Calculated properties

TiAl3 (space group I4/mmm), Bi on Al's site, the lowest of the inequivalent sites by r²SCAN => local magnetic moment on Bi 0 Bohr magnetons, V_rel 11.0 Å3, closest Bi-Al contact 2.84 Å, closest Bi-Ti contact 2.89 Å